According to rev-vdW-DF2//r²SCAN+rVV10, the reaction O-H* + Hf(NMe2)4 → O-Hf(NMe2)3* + HNMe2 (Hf(NMe2)4 = tetrakis(dimethylamido)hafnium) at a full inhibitor layer of butylphosphonic acid (bound by BuPO3H2 + OH* → PC4H10O3* + H2O; 3.4 per nm²), less one molecule per cell, on non-crystalline SiO₂ with 4.1 surface OH groups per square nanometer (1.45 nm² supercell) (remark: not checked against measurements; one patch of a glass that a learned potential made; the separated products may be too high; the slab has a lower form) has a reaction energy (from the separated reactants to the separated products) of -0.68 eV. According to rev-vdW-DF2, the dissociation of adsorbed Ru(CO)₂ into adsorbed Ru(CO) and CO on the Al-terminated RuAl(100) surface (remark: this method puts whole depositions too far uphill) has a reaction energy (each species adsorbed separately) of 1.45 eV. At the optB88-vdW//rev-vdW-DF2 level, the formation of ring-opened CH₂CHCHCHCHCH* from cyclo[CH₂CHCHCHCHCH]* on copper (111) (remark: not checked against measurements) shows a reaction energy (each species adsorbed separately) of 0.82 eV. At the RPBE//r²SCAN+rVV10 level, the reaction C6H18NSi2* + H2O → SiMe3(NHSiMe3) + OH* at a full inhibitor layer of hexamethyldisilazane (bound by SiMe3(NHSiMe3) → Si2C6H18N* + ½ H2; 2.0 per nm²) on bare W(110) surface (1.48 nm² supercell) (remark: r2SCAN+rVV10 missed its lab check on layers' densities and losses; some of the layer's molecules broke further as it was packed) shows a reaction energy (from the separated reactants to the adsorbed products) of -1.85 eV, a reaction energy (from the separated reactants to the separated products) of -2.82 eV, a reaction energy (from the separated reactants to the separated products, with the surface annealed) of -3.00 eV and a desorption energy of the gaseous product of -0.97 eV. According to RPBE//r²SCAN+rVV10, the reaction AlMe2(OiPr) → AlMe(OiPr)* + Me* (AlMe2(OiPr) = isopropoxodimethylaluminium) on clean TiN(100) (1.16 nm² supercell) (remark: not checked against measurements) has a reaction energy (from the separated reactants to the adsorbed products) of 0.54 eV. At the r²SCAN+rVV10 level, the etch step (*Si)3SiH + I(g) → (*Si)3Si• + HI(g) (I• taking H) on slab of Si(111) whose top-layer atoms are each capped with one H (1.15 nm² surface cell) (remark: not checked against measurements; the product is barely a minimum; without the halogen atom's spin-orbit coupling) shows a reaction energy (from the separated reactants to the adsorbed products, before desorption) of -0.11 eV. According to RPBE//rev-vdW-DF2, the reaction H2* → 2 H* on Ru(0001) precovered with 3.9 C2H5 per nm² (1.02 nm² cell) (remark: not checked against measurements; an adsorbed state may be short-lived) has a reaction energy (each species adsorbed separately) of -0.62 eV. According to RPBE//rev-vdW-DF2, SiH₄* → SiH₃* + H* on Mo(110) precovered with 7.1 F/nm² (surface cell area 1.12 nm²) (remark: not checked against measurements; the layer rearranges into a higher form than its reference, and a lower one may exist; an adsorbed state may be short-lived; it may split as it lands) has a reaction energy (each species adsorbed separately) of -0.29 eV. According to rev-vdW-DF2, the reaction Ti(CH3)CpCl2* → TiCpCl2* + CH3* on Al-terminated γ-TiAl(110) (remark: this method puts whole depositions too far uphill) has a reaction energy (each species adsorbed separately) of -0.56 eV. According to ωB97M-V//r²SCAN+rVV10, the ligand transfer O* + Hhfac → O-H* + hfac*, which hands hfac to a top Zr atom (originally bonded to 6 O) on clean (1̄11)-oriented slab of monoclinic ZrO₂ (1.33 nm² surface cell) (remark: not checked against measurements) has a reaction energy (from the separated reactants to the product) of -2.64 eV and a reaction energy (from the separated reactants to the product, in the surface's lowest form found) of -3.20 eV. At the optB88-vdW//rev-vdW-DF2 level, the decomposition step of surface-bound cyclic C(CHCH₂)CHCHCHCH to cyclic C(CHCH)CHCHCHCH plus adsorbed H on Rh(211) (remark: not checked against measurements) shows a reaction energy (each species adsorbed separately) of 0.36 eV. According to rev-vdW-DF2, the reaction CH2OH* → CHOH* + H* on Co(0001) (remark: not checked against measurements) has a reaction energy (each species adsorbed separately) of -0.26 eV. According to r²SCAN+rVV10//rev-vdW-DF2, surface decomposition of Ir(CH₂CHCH)* to Ir* + CH₂CHCH* over Ir(211) (remark: this method puts whole depositions too far uphill) has a reaction energy (each species adsorbed separately) of 0.01 eV. At the HSE06-D3(BJ)//r²SCAN+rVV10 level, the reaction O-H* + HfCp2Cl2 → O-Hf(C5H5)Cl2* + CpH (HfCp2Cl2 = dichlorobis(cyclopentadienyl)hafnium) at a full inhibitor layer of (dimethylamino)trimethylsilane (bound by SiMe3(NMe2) + H* → SiC3H9* + C2H7N; 2.5 per nm²) on non-crystalline HfO₂ with 6.7 surface OH groups per square nanometer (1.19 nm² supercell) (remark: not checked against measurements; one patch of a glass that a learned potential made; other bonds change too) shows a reaction energy (from the separated reactants to the adsorbed products) of 1.25 eV and a reaction energy (from the separated reactants to the separated products) of 0.89 eV. According to optB88-vdW//rev-vdW-DF2, SiF₂I(a) → SiF₂(a) + I(a) on the Si-terminated (110) face of Mo₃Si (remark: not checked against measurements) has a reaction energy (each species adsorbed separately) of 0.22 eV. At the r²SCAN+rVV10//rev-vdW-DF2 level, the reaction Al(N(CH3)2)2(EtCp)* → Al(N(CH3)2)(EtCp)* + N(CH3)2* on Al/Co-terminated CoAl(110) (remark: this method puts whole depositions too far uphill; the slab's lower magnetic state isn't used) shows a reaction energy (each species adsorbed separately) of -0.03 eV. At the r²SCAN+rVV10//rev-vdW-DF2 level, the dissociation step MoO(HCl)(NH)(ad) → MoO(NH)(ad) + HCl(ad) on β-Mo₂N(001) with mixed Mo/N termination (remark: this method puts whole depositions too far uphill) shows a reaction energy (each species adsorbed separately) of -0.10 eV. At the RPBE//rev-vdW-DF2 level, the CH₂C_ads → CH₂_ads + C_ads step on Si-terminated TiSi₂(111) with the C54 structure (remark: not checked against measurements; the surface itself rearranges) shows a reaction energy (each species adsorbed separately) of 0.21 eV. According to optB88-vdW//rev-vdW-DF2, CH₃CHC(ads) → CH₂CHC(ads) + H(ads) on NiSi(111) with mixed Ni/Si termination (remark: not checked against measurements) has a reaction energy (each species adsorbed separately) of -0.06 eV. According to ωB97M-V//r²SCAN+rVV10, the reaction O-H* + Mo(NMe2)4 → O-Mo(NMe2)3* + HNMe2 (Mo(NMe2)4 = tetrakis(dimethylamido)molybdenum) on non-crystalline Al₂O₃ with 7.2 surface OH groups per square nanometer (1.11 nm² supercell) (remark: not checked against measurements; a structure isn't fully relaxed; one patch of a glass that a learned potential made; the slab has a lower form) has a reaction energy (from the separated reactants to the adsorbed products) of -1.66 eV and a desorption energy of the gaseous product of 0.81 eV. At the rev-vdW-DF2 level, the reaction Al(Me-amd)Cl* → AlCl* + Me-amd* on Al/Ir-terminated IrAl(110) (Me-amd: N,N'-dimethylacetamidinate) (remark: this method puts whole depositions too far uphill) shows a reaction energy (each species adsorbed separately) of 0.16 eV. According to rev-vdW-DF2 on r²SCAN+rVV10 geometries, the reaction Si-O + H2 → Si-H + H-O of one molecule with one Si-O bond in OSG network (SiCOH) of composition Si₂₇C₁₈O₄₅H₅₄ with 1.5 silicon atoms per CH3 group (for one 1.64 Å Si–O bond selected for low transition-state energy, attacked Si coordinated by 3 O and 1 C, leaving O by 2 Si, Si–O–Si angle 127°) (remark: the same calculation in r2SCAN+rVV10 missed its lab check on reaction energies; the glass is a bond-switching model) has a reaction energy (from the free gas and the empty glass, negative if favourable) of 1.02 eV. At the HSE06-D3(BJ)//r²SCAN+rVV10 with a ωB97M-V cluster correction level, the reaction C (second layer) + Si (top layer) → C (top layer) + Si (second layer) (direct exchange between the top two layers; the two bonded atoms swap places directly, with no adatom or vacancy to help) on H-passivated Si(001)-(2×1) with −3.0% biaxial in-plane strain (2.22 nm² surface cell) (remark: not checked against measurements) shows a reaction energy of -0.12 eV. At the RPBE//rev-vdW-DF2 level, the dissociation of adsorbed Al(CH₃)₂BrCl into adsorbed Al(CH₃)BrCl and CH₃ on the Al-terminated Al₃Ta(110) surface (remark: this method puts whole depositions too far uphill) shows a reaction energy (each species adsorbed separately) of -0.28 eV. According to rev-vdW-DF2, CH₃C(CH₃)CH₃(ads) → CH₃C(CH₂)CH₃(ads) + H(ads) on ε-TaN(101̄1) (N termination) (remark: not checked against measurements) has a reaction energy (each species adsorbed separately) of -1.21 eV. According to RPBE//r²SCAN+rVV10, the reaction H* + H* → H2(g) (recombinative desorption) at neighbouring atoms of two dimers in one row (Si-H and Ge-H) on Si(001)-(2×1), bare except at the reaction site (2.36 nm² surface cell) (remark: not checked against measurements; the reference surface relaxed to a lower form) has a reaction energy (to the separated products) of 0.86 eV, a reaction energy (to the adsorbed products, before desorption) of 0.88 eV and a desorption energy of the gaseous product of -0.02 eV. At the RPBE//r²SCAN+rVV10 level, the reaction C2H5* → H* + C2H4(g) (β-hydride elimination; the group's β H atom goes to a surface As atom that is bonded to its site) at the two atoms of one dimer (As-C2H5 and bare As) on otherwise clean GaAs(001)-c(4×4)β (central dimer of the block, 1.28 nm² surface cell) (remark: not checked against measurements; other bonds change too) shows a reaction energy (to the separated products) of 1.11 eV, a reaction energy (to the adsorbed products, before desorption) of 1.19 eV and a desorption energy of the gaseous product of -0.08 eV. According to r²SCAN+rVV10//rev-vdW-DF2, the elementary step CH₃C* → CH₃* + C* on NiAl(110) with mixed Al/Ni termination (remark: not checked against measurements) has a reaction energy (each species adsorbed separately) of 0.48 eV. According to rev-vdW-DF2//r²SCAN+rVV10, the reaction Mo(CO)6 → Mo(CO)5* + CO at a full inhibitor layer of acetylacetone (enol) (bound by Hacac + NH2* → C5H7O2* + NH3; 3.4 per nm²), less one molecule per cell, on amorphous Si₃N₄ with 4.3 NH₂ and 4.3 NH per 100 Å² of surface (1.16 nm² supercell) (remark: not checked against measurements; its edge-sharing tetrahedra may be unusually reactive; one patch of a glass that a learned potential made; the slab has a lower form) has a reaction energy (from the separated reactants to the adsorbed products) of 1.12 eV and a reaction energy (from the separated reactants to the separated products) of 1.23 eV. According to RPBE//rev-vdW-DF2, the reaction Me-amd* + O* → CH3NC(CH3)NCH2* + OH* on Ni(111) (Me-amd: N,N'-dimethylacetamidinate) (remark: not checked against measurements) has a reaction energy (each species adsorbed separately) of 0.14 eV. At the r²SCAN+rVV10//rev-vdW-DF2 level, CH₃C(CH₃)O(a) → CH₃CCH₃(a) + O(a) on the Al-terminated (110) face of Al₃Ti (remark: not checked against measurements) shows a reaction energy (each species adsorbed separately) of -1.21 eV. At the RPBE//rev-vdW-DF2 level, the reaction ZrI2* → ZrI* + I* on Si-terminated ZrSi2(021) (axes c < a < b) (remark: this method puts whole depositions too far uphill) shows a reaction energy (each species adsorbed separately) of -0.11 eV.